{"formula": "monoclinic hafnia", "sg": "P2_1/c", "case": "La_{Hf}–W_{Hf} pair, charge -1, spin 1, about C1 symmetry, nucleus: Hf with 7 O at 2.04 to 2.24 Å, 3.49 Å from the atom with the most spin", "xc": "r2SCAN on HSE06 geometries", "remark": "hardly checked against measurements for such a metal; the isotropic part lacks core polarization", "isotropic hyperfine coupling constant of ¹⁷⁷Hf [MHz]": 4.50, "axial part (A∥ − A_iso)/2 of the ¹⁷⁷Hf hyperfine tensor [MHz]": 0.20}
{"formula": "fluorinated (111) surface of cubic bixbyite Y2O3 with 3.1 bridging F atoms per nm²", "case": "Mo atom (in ClMoO2; bonded to 2 O and Cl, and to O of the surface) of reacted MoO2Cl2 (split into ClMoO2 (on O and Y) and Cl (on Y)), at a coverage of 0.52/nm²", "xc": "HSE06 ΔSCF on r2SCAN+rVV10 geometries", "remark": "its lab check passed, but had no case like this; its calibration, in a metal, may not carry over; other products may be lower; less sure, as electrons probably drifted into a level that the hole pulls down; functionals disagree widely; less sure for a transition metal in a compound", "BE(Mo 3d5/2) relative to E_vac of the surface prior to adsorption (single-line experimental calibration) [eV]": 238.26}